Simulation summary

compound & symmetry & method & result \\
\hline
CMoNTi & P4/mmm, No. 123 & LDA & N(E) within ~0.2 eV of EF 0.496 states/eV per atom; mean Fermi velocity ⟨vF⟩ 6.255 10⁵ m/s \\
CGe2Pb2Ta & P3m1, No. 156 & PBEsol & N(E) within ~0.2 eV of EF 0.468 states/eV per atom \\